- SiCO₄(110) surface (C222₁), film 13.3 angstroms in thickness: DFT (PBE) electron affinity 5.62 eV
- InGaSb₂(112̄0) surface (P3m1), film 9.1 angstroms in thickness: PBE+D3 electron affinity 3.81 eV